r2SCAN predicts that CuMg4O5 (Pnnm) has a formation energy of -2.50 eV per atom.
r²SCAN+rVV10 gives NaHTeOF6 (P1) a formation energy of -2.12 eV per atom.
r2SCAN gives TiTaCN (P63mc) a formation energy of -1.28 eV per atom.
r²SCAN+U gives ZnMoO4 (I-4) a formation energy of -1.85 eV per atom. As measured, ZnMoO4 (P-1) has a formation enthalpy of -1139.7 kJ/mol.
optB86b-vdW gives HfBi (P4/nmm) a formation energy of -0.19 eV per atom.
r2SCAN gives Cu2W2O7 (P21/c) a formation energy of -1.74 eV per atom.
r²SCAN+rVV10 gives Sr2NbO4 (I4/mmm) a formation energy of -3.10 eV per atom.
r²SCAN+rVV10 gives AcAs (Fm-3m) a formation energy of -1.78 eV per atom.
r²SCAN+rVV10 predicts that Ti3Si3TeSe2 (Cmm2) has a formation energy of -0.86 eV per atom.
r2SCAN gives CaMn2Ga2C (P4/mmm) a formation energy of -0.27 eV per atom.
r2SCAN gives Co5Ni3Pt7 (I4mm) a formation energy of -0.12 eV per atom.
r²SCAN+U predicts that Y3Bi5O12 (I213) has a formation energy of -2.29 eV per atom.
r²SCAN+rVV10 gives Na2Y7 (P-3m1) a formation energy of 0.06 eV per atom.
r²SCAN+D4 gives lanthanum tritelluride (P21/m) a formation energy of -1.06 eV per atom.
HSE06 predicts that Ca3Sn2O7 (Cmc21) has a formation energy of -2.41 eV per atom.
r2SCAN predicts that LiCaAlN2 (P21/c) has a formation energy of -1.23 eV per atom.